{"formula": "cubic tungstia", "case": "p-type carriers", "xc": "r2SCAN + spin-orbit coupling", "remark": "The undoped crystal's own electrons and holes change the coefficient by 10 μV/K or more up to 10¹⁸ per cm³ at 600 K and up to 10²⁰ at 900 K, and the second set's often at heavier doping and lower temperature too. Those values, of which some even have their sign reversed, hang on the gap, and on giving electrons and holes the same relaxation time. r2SCAN usually makes a gap too narrow. HSE06 gives these bands a gap of 1.51 eV", "Seebeck coefficient at 600 K (doping 1e+18 per cm³) [μV/K]": 575, "Seebeck coefficient at 600 K (doping 1e+19 per cm³) [μV/K]": 625, "Seebeck coefficient at 600 K (doping 1e+20 per cm³) [μV/K]": 429, "Seebeck coefficient at 600 K (doping 1e+21 per cm³) [μV/K]": 232}
{"formula": "calcium monoaluminate", "sg": "P21, #4", "xc": "DFT (r2SCAN)", "remark": "signs depend on the cell's orientation", "Pockels coefficient (r22) [pm/V]": -1.31, "Pockels coefficient (r12) [pm/V]": -0.75, "Pockels coefficient (r32) [pm/V]": -0.59, "Pockels coefficient (r52) [pm/V]": 0.55, "Pockels coefficient (r41) [pm/V]": -0.20, "Pockels coefficient (r61) [pm/V]": 0.17}
{"formula": "Al1 O6 Sb1 V1", "sg": "P42nm, #102", "case": "at 600 kelvin", "xc": "r2SCAN+U", "lattice thermal conductivity [W/(m K)]": 9.0, "isotopically pure lattice thermal conductivity [W/(m K)]": 9.1, "lattice thermal conductivity in 100 nm grains [W/(m K)]": 6.3, "lattice thermal diffusivity [mm²/s]": 2.4, "isochoric heat capacity [MJ/(m³ K)]": 3.71, "heat capacity weighted anharmonic linewidth percent of frequency": 2.3}
{"formula": "C2H8NNaO6P2", "sg": "P-1, #2", "xc": "r2SCAN and r2SCAN+rVV10", "highest polar longitudinal frequency [cm-1]": 3273}